* adsorbed CF4 on Pt(111): detailed balance with unit sticking on r2SCAN+rVV10//rev-vdW-DF2 (remark: the same calculation in rev-vdW-DF2 missed its lab check on binding energies) log10 of the desorption rate constant in s⁻¹ (200 °C) 12.3, log10 of the desorption rate constant in s⁻¹ (300 °C) 12.6, log10 of the desorption rate constant in s⁻¹ (400 °C) 12.8
* activated complex through which H2O oxidatively adds to Pt(CH2CHCH2)2 in the gas phase to yield PtH(CH2CHCH2)2(OH), on the singlet potential energy surface: ωB97X-D3(BJ) O-H distance (breaking bond) 1.57 Å, O-H Mayer bond order (breaking bond) 0.24, Pt-O distance (forming bond) 2.07 Å, Pt-O Mayer bond order (forming bond) 0.64, Pt-H distance (forming bond) 1.56 Å, Pt-H Mayer bond order (forming bond) 0.74
* Au [Fm-3m], Al on Au's site: PBEsol on r2SCAN geometries (remark: not checked against measurements) solution energy (against bulk Al) -1.14 eV
* H-terminated Si(100)-(2×1) (one H per dimer atom), band of the rock of CH3 bonded to N (mixed with the antisymmetric N-C stretch of CH3 bonded to N; the 3rd highest in wavenumber of 3 such; 2 modes per cell) at the reacting site after the step Si-H* + Mo(NtBu)2(NMe2)2 → Si-Mo(NtBu)2(NMe2)* + HNMe2, 1.2 nm² per periodic cell: rev-vdW-DF2 (remark: not checked against measurements; the product may have lower forms) infrared intensity (per cell, field normal to the surface) 0.0 km/mol
* wurtzite AlN [P63mc], Li on Al's site, net spin 1 μB at charge -1 and 0 μB at charge -2: HISS (remark: from an extrapolated curve; such barriers missed their lab check, and real ones can be far lower) classical capture barrier from the configuration-coordinate curves (hole capture at charge -2) 0.58 eV
* bare W(110), C atom (bonded to 3 H and N; one of 8 alike) of intact adsorbed Zr(NMe2)4, coverage 0.88 per nm²: r2SCAN+rVV10 (remark: at best metastable, as a reacted form is lower) shortest bond length C-H 1.09 Å, longest bond length C-H 1.11 Å, bond length C-N 1.47 Å, height above the adsorbate-free surface's top heavy atom 2.9 Å
* aqueous reaction Si(NHSiH3)2F-NHSiH3 + H3PO4 + H3O⁺ (Si–N cleavage, silicon nitride cluster model), 3 more waters included explicitly, 1 mol dm⁻³ etchant with its components already associated, proceeds associatively: PBE0-D3(BJ)/SMD//B3LYP-D4 (remark: this method missed its lab check; the change with temperature is unreliable; ωB97M-V's Si-N barriers are far below those from measured etch rates) log10 of the Eyring rate per bond in s⁻¹ (80 °C, 1 mol/L of preassociated etchant) 6.7, log10 of the Eyring rate per bond in s⁻¹ (160 °C, 1 mol/L of preassociated etchant) 6.0
* beta-Si3N4 [P6_3/m, No. 176], Ir_i, charge -3, atom: Si with 4 N at 1.80 to 1.83 Å and 1 Ir at 2.33 Å, 2.3 Å from the defect: PBEsol ΔSCF on r2SCAN geometries (remark: such values missed their lab check; the frozen core may make Si's shifts 10 to 20% too large) core-level Si 2p binding-energy shift (relative to the perfect crystal) -2.43 eV
* PtAl2 [Fm-3m], free-standing 0.49 nm thick (100) film, 3 atomic layers, both faces Al-terminated: RPBE on rescaled r2SCAN geometries density of states at the Fermi level 0.329 states/(eV atom)
* monoclinic HfO2, Li_i-Sn_Hf associate, charge 0, spin 1/2, about C1 symmetry, nucleus: O with 2 Hf at 2.03 to 2.13 Å, 1 Sn at 2.14 Å and 1 Li at 2.22 Å, 2.14 Å from the atom with the most spin: HSE06 (remark: this charge is never the stable one) isotropic ¹⁷O hyperfine coupling a -69.1 MHz, axial ¹⁷O hyperfine coupling b (A∥ = a + 2b) -10.3 MHz, net spin on the atom (in its Voronoi cell) 0.067 electrons, net s spin on the atom (in its PAW sphere) 0.008 electrons, net p spin on the atom (in its PAW sphere) 0.050 electrons
* O-site F dopant in amorphous InGaZnO (In/Ga/Zn = 2/1/3), charge state +1, F⁻ ion bound to In (2.08 Å) and In (2.20 Å): r2SCAN (remark: a learned potential made the glass) highest harmonic wavenumber of the defect's atoms, with the host held 450 cm-1, Bader charge of that F -0.79 e
* Mo2C [Pbcn], Mn migration by the interstitial mechanism, axes a < c < b: optB86b-vdW on r2SCAN geometries magnetic moment of Mn (in the lowest state) 0.4 μB
* GaSe, 4 layers, AbbA CaaC BccB CbbC stacking order, anion positions in capital letters, lowest atomic plane first: LDA (remark: not checked against measurements) lattice constant (fixed at the lone layer's) 3.706 Å, electrostatic potential step (vacuum above minus below) 59.8 mV, out-of-plane 2D polarization (positive upward) 0.529 pC/m
* the reaction (CH3)3CNH2* → CH3C(CH2)(CH3)NH2* + H* on Ru(0001) precovered with 5.9 CH3 per nm², 1.02 nm² cell: harmonic transition-state theory on r2SCAN+rVV10//rev-vdW-DF2 (remark: the same calculation in rev-vdW-DF2 missed its lab check on clean surfaces' barriers; any barrier to entering the layer is left out; may be too fast, as any rise to the separated fragments isn't counted) log10 of the reaction probability per collision from the gas (300 °C, if the layer doesn't block it) -3.8
* HCOOH* → HCOO* + H* on EtCp-precovered Ir(111) (1.2 EtCp/nm²), slab cell with a surface area of 1.61 nm²: RPBE//rev-vdW-DF2 (remark: any barrier to entering the layer is left out) energy of the transition state relative to the gas-phase reactant 0.37 eV
* Mo((CH3)3CN)2(N(CH3)2)2 adsorbed on Mo(321) precovered with 9.0 NH per nm², slab cell with a surface area of 1.67 nm²: r2SCAN+rVV10//rev-vdW-DF2 (remark: the same calculation in rev-vdW-DF2 missed its lab check on clean surfaces; the layer rearranges into a higher form than its reference, and a lower one may exist; it may split as it lands; the search may have missed a lower arrangement of the layer) adsorption energy (negative if bound) -2.49 eV
* HfO2/SiO2 dielectric stack on the (001) surface of Si0.75Ge0.25 constrained in plane to the Si lattice constant, Si atom (bonded to 1 S at 2.11 Å, 2 Ge at 2.34 Å and 1 Si at 2.42 Å; bonded to the added S; 0.9 Å into the Si0.75Ge0.25 from the Si0.75Ge0.25/SiO2 interface at the channel's lower face) at a Si dangling bond (backed by two Ge and one Si) with added S (charge -1; 0.2 Å into the Si0.75Ge0.25 from the Si0.75Ge0.25/SiO2 interface at the channel's lower face) in a stack: HSE06 ΔSCF (remark: atoms' shifts narrowly missed their lab check; one small model of the interface; the alloy is an ordered stand-in; the frozen core made Si's shifts 12% too large in test molecules) core-level Si 2p binding-energy shift (relative to the same atom without the defect) 0.32 eV
* ZrSiO4 [I41/amd], P on Si's site next to a vacancy of Si, in its lowest form at each charge: HSE06 (remark: not checked against measurements) relaxation volume (charge 0) 5.1 Å³
* an adatom of Ni on free-standing monolayer GeSe (puckered): r2SCAN+rVV10 (remark: the same atoms are lower as another defect; not checked against measurements) binding energy of the free neutral atom to the sheet (positive if bound) 3.56 eV
* HfZrO4 [Pc], N on O's site next to Y on Hf's site, polar orthorhombic phase, Hf and Zr in alternate (001) planes, charge +3, spin 1/2, on the O site with 2 Hf and 1 Zr at a mean 2.11 Å, about C1 symmetry, nucleus: Y with 7 O at 2.09 to 2.77 Å and 1 N at 2.34 Å, part of the defect, 2.34 Å from the atom with the most spin: r2SCAN on HSE06 geometries (remark: the isotropic part lacks core polarization) isotropic ⁸⁹Y hyperfine coupling a -4.00 MHz, axial ⁸⁹Y hyperfine coupling b (A∥ = a + 2b) -3.32 MHz
* gaseous FeCp(SiH3)(CO)2, name: dicarbonyl(cyclopentadienyl)(silyl)iron: binary-encounter-Bethe (BEB) theory on G0W0 levels//ωB97X-D3(BJ) (remark: not checked against measurements) electron-impact ionization rate coefficient (Maxwellian electrons, kT = 2 eV) 7.4e-16 m³/s, electron-impact ionization rate coefficient (Maxwellian electrons, kT = 3 eV) 5.3e-15 m³/s, electron-impact ionization rate coefficient (Maxwellian electrons, kT = 5 eV) 3.2e-14 m³/s, electron-impact ionization rate coefficient (Maxwellian electrons, kT = 10 eV) 1.7e-13 m³/s
* anatase TiO2 co-doped with 1 Mg and 1 W on Ti sites per 16 formula units, minimum-energy arrangement among those tried, cell and ions relaxed to zero stress, Pmm2, a ≤ b along the undistorted anatase axes: PBEsol (remark: not checked against measurements; includes local shifts around the defects) mean polar displacement of Ti along a 0.000 Å, mean polar displacement of Ti along b 0.000 Å, mean polar displacement of Ti along c 0.008 Å, ionic polarization from formal charges 1.9 μC/cm²
* B1 MgO, Fe_Mg, charge +2, spin 2, about D4h symmetry, nucleus: O with 1 Fe at 1.90 Å and 5 Mg at 2.14 to 2.39 Å, 1.9 Å from the atom with the most spin, mean of 4 alike: PBEsol on HSE06 geometries isotropic ¹⁷O hyperfine coupling a -4.16 MHz, axial ¹⁷O hyperfine coupling b (A∥ = a + 2b) 2.08 MHz, quadrupole coupling eQVzz/h of ¹⁷O -4.18 MHz, net spin on the atom (in its Voronoi cell) 0.080 electrons
* solution-phase Si–Cl scission by HF (halogen-etched silicon model cluster Si(SiH3)3–Cl, water as solvent), 6 additional explicit water molecules, 1 M etchant, associative mechanism: r2SCAN-D4/SMD//B3LYP-D4 (remark: this method missed its lab check; no saddle was found, so a constrained structure stands in for it) Gibbs energy of the first transition state relative to the separated reactants (Si-F forms, 25 °C) 29.5 kJ/mol, Gibbs energy of the second transition state relative to the separated reactants (Si-Cl breaks, 25 °C) 8.3 kJ/mol